DFT results

DFT-HSE06 predicts that a substitutional nitrogen atom neighboring a substitutional zinc atom (NSi–ZnSi) in diamond cubic Si (Fd-3m) (charge 0, spin 1/2, about Cs symmetry, nucleus: Si with 3 Si at 2.33 to 2.36 Å and 1 Zn at 2.39 Å, 3.87 Å from the atom with the most spin) has a N↑ − N↓ in the atom's Voronoi cell of 0.005 electrons, a s-projected spin magnetization within the atom's PAW sphere of -0.001 electrons and a d-projected spin magnetization within the atom's PAW sphere of 0.002 electrons.